rev-vdW-DF2 run on (101) surface of α-cristobalite SiO₂ with 4.9 Q³ silanols/nm², band of the antisymmetric C-H stretch of CH3 bonded to C (4 modes per cell) at the reacting site after the step O-HfCl3* + iPrOH → O-HfCl2(OiPr)* + HCl (earlier: HfCl4 binds at O-H and loses Cl as HCl), 1.6 nm² cell (remark: the product may have lower forms) finished: average length of the stretching bonds = 1.102 Å